Computed values

With DFT (PBEsol), we obtain for the (11-20) surface of AgInTe2 (R-3m) (4.2 Å film) a γ_surf of 0.26 J/m^2.
With r2SCAN meta-GGA, we obtain for the (010) surface of frohbergite (FeTe2) (9.4 Å thick film) (remark: doubtful: it includes the strain energy of another functional's geometry) a γ_surf of 0.95 J/m^2.
With DFT-LDA, we obtain for the (110) AgCuAl2 surface (P4mm) (4.0 Å thick film) a γ_surf of 1.30 J/m^2.
With PET-OMat-S (machine-learned potential), we obtain for the (110) B2 YCu surface (9.7 Å thick film) a γ_surf of 0.87 J/m^2.
With r2SCAN meta-GGA, we obtain for the (100) LaScAl2O6 surface (Imm2) (5.3 Å thick film) (remark: doubtful: the cells may differ in a second way, such as a distortion that only some of them made, so their differences needn't come from the stated change) a γ_surf of 1.25 J/m^2.
With DFT (PBEsol), we obtain for the (11-20) Ni2In-type MnCoGe surface (8.2 Å thick film) (remark: doubtful: it includes the strain energy of another functional's geometry) a γ_surf of 2.07 J/m^2.
With rev-vdW-DF2, we obtain for the (100) NbP surface (I4_1md) (5.0 Å thick film) (remark: doubtful: it includes the strain energy of another functional's geometry) a γ_surf of 2.95 J/m^2.
With PET-MAD-S 1.6 (machine-learned potential), we obtain for the (110) LiIn surface (Pm-3m) (4.7 Å thick film) a γ_surf of 0.47 J/m^2.
With vdW-DF-C09, we obtain for the (10-10) Au5CuSn6 surface (P-3m1) (7.5 Å thick film) (remark: doubtful: it includes the strain energy of another functional's geometry) a γ_surf of 1.07 J/m^2.
With DFT (PBE), we obtain for the (11-20) Ti3Pt3Ge2Si surface (P3m1) (8.4 Å thick film) a γ_surf of 1.93 J/m^2.
With SevenNet-0 (machine-learned potential), we obtain for the (001) B20 RuGe surface (P2_13) (4.9 Å thick film) a γ_surf of 1.01 J/m^2.
With MACE-MPA-0 (machine-learned potential), we obtain for the (001) surface of C49 HfSi2 (Cmcm) (9.1 Å film) a γ_surf of 1.84 J/m^2.
Calculations on the (11-20) TaSiC2 surface (P6_3mc) (6.4 Å thick film) with SevenNet-l3i5 (machine-learned potential) yield a γ_surf of 1.79 J/m^2.
Calculations on the (100) surface of GaAl4Sb5 (Imm2) (4.3 Å film) with PBE+D3(BJ) (remark: doubtful: it includes the strain energy of another functional's geometry) yield a γ_surf of 0.67 J/m^2.
Calculations on the (10-10) PdSe surface (P6_3/mmc) (6.6 Å thick film) with DFT (PBEsol) yield a γ_surf of 0.55 J/m^2.
With SevenNet-0 (machine-learned potential), we obtain for the (010) VPtNi surface (Imm2) (7.3 Å thick film) a γ_surf of 2.15 J/m^2.
Measurements on V (bcc, Im-3m) find a mean surface energy of 2.5 J/m². With MACE-MPA-0 (machine-learned potential), we obtain for the (110) surface of V (Im-3m) (16.7 Å film) a γ_surf of 2.50 J/m^2.
Calculations on the (010) surface of Ag2Ni3Sn2 (Cm) (8.0 Å film) with DFT (PBEsol) yield a γ_surf of 1.22 J/m^2.
Calculations on the (001) ordered Zr0.2Ti0.8N surface (Immm) (7.6 Å thick film) with optB88-vdW (remark: doubtful: it includes the strain energy of another functional's geometry) yield a γ_surf of 3.08 J/m^2.
Calculations on the (110) rock-salt ScS surface (10.9 Å thick film) with DFT (PBEsol) yield a γ_surf of 1.09 J/m^2.
Calculations on the (110) surface of ZnCdTe2 (I-42d) (8.9 Å film) with DFT (PBE) (remark: doubtful: it includes the strain energy of another functional's geometry) yield a γ_surf of 0.21 J/m^2.
Calculations on the (110) chalcopyrite AgGaSe2 surface (I-42d) (4.2 Å thick film) with PET-MAD-S 1.6 (machine-learned potential) yield a γ_surf of 0.31 J/m^2.
With PET-OMAD-S (machine-learned potential), we obtain for the (10-10) surface of ZrN (P63/mmc) (8.2 Å film) a γ_surf of 2.14 J/m^2.
With DFT (PBEsol), we obtain for the (11-20) surface of MgGeN2 (P3m1) (9.6 Å film) a γ_surf of 1.18 J/m^2.
Calculations on the (0001) trigonal Te surface (11.9 Å thick film) with WC (remark: doubtful: it includes the strain energy of another functional's geometry) yield a γ_surf of 0.40 J/m^2.
Calculations on the (110) Ti2RuCu surface (P4/mmm) (8.6 Å thick film) with DFT (PBEsol) yield a γ_surf of 2.14 J/m^2.
With r2SCAN meta-GGA, we obtain for the (100) NiCu4 surface (C2/m) (7.1 Å thick film) (remark: doubtful: it includes the strain energy of another functional's geometry) a γ_surf of 1.94 J/m^2.
Calculations on the (111) RuAg2 surface (Fm-3m) (14.4 Å thick film) with DFT (PBE) yield a γ_surf of 0.81 J/m^2.
Calculations on the (110) surface of full-Heusler NbFe2Al (Fm-3m) (4.2 Å film) with r2SCAN meta-GGA (remark: doubtful: it includes the strain energy of another functional's geometry) yield a γ_surf of 2.85 J/m^2.
Calculations on the (010) PdNiGaAs surface (Pmn2_1) (11.3 Å thick film) with DFT-LDA (remark: doubtful: it includes the strain energy of another functional's geometry) yield a γ_surf of 1.74 J/m^2.
With PET-MAD-S 1.6+D3(BJ) (machine-learned potential), we obtain for the (100) Ag3Cl2Br surface (Immm) (8.0 Å thick film) a γ_surf of 0.50 J/m^2.
With PET-MAD-S 1.6 (machine-learned potential), we obtain for the (010) HfZrMo2C4 surface (C2/m) (7.9 Å thick film) a γ_surf of 3.05 J/m^2.